Q: What does WC give for N$_{i}^{0}$ in TaHf$_{2}$VC$_{4}$ in R$\bar{3}$m (supercell size: 32 atoms)?
A: The average DOS within approximately ±0.4 eV of the Fermi level is 0.325 states/eV per atom.

Task: estimate the hybrid DFT (HSE06) result for La3Zn2Ga in Cmmm.
Answer: calculated E$_{gap}$ 0.00 eV

Task: estimate the hybrid DFT (HSE06) result for HfAg$_{2}$S$_{2}$Se in C2/m.
Answer: formation energy from the elements -0.87 eV atom⁻¹

Task: estimate the DFT (PBEsol) result for a slab cut parallel to the (110) plane of AlZnIr$_{2}$ (around 13 angstroms thick, outermost iridium swapped out for copper).
Answer: mean nearest-neighbour distance 2.538 angstrom, thickness t measured between outermost atomic centres 10.76 angstrom and nearest-neighbor distance between a substituted site and the rest of the film 2.480 angstrom

Task: estimate the DFT (PBEsol) result for Ru$_{5}$Y$_{6}$Mg in C2/m.
Answer: average DOS within approximately ±0.4 eV of the Fermi level 0.636 states/eV per atom

Q: What does PET-OMat-S (machine-learned potential) give for Tl$_{2}$MgSiSe$_{4}$ in I$\bar{4}$2m?
A: The formation energy from the elements is -0.67 eV atom⁻¹.

Task: estimate the HSE06+D3 result for PtSSe in Cm.
Answer: lattice parameter a 21.71 angstrom, lattice parameter b 3.622 angstrom, unit-cell edge length c 6.273 angstrom, D$_{calc}$ 8.613 g cm⁻³, mean nearest-neighbour distance 2.417 angstrom and lattice angle β of the conventional cell 106.8 °

Task: estimate the hybrid DFT (HSE06) result for S$_{N}$ (site 6 of 7) in Ga$_{3}$In$_{4}$N$_{7}$ in Cm (substitution level 1/21).
Answer: substitutional energy 0.47 eV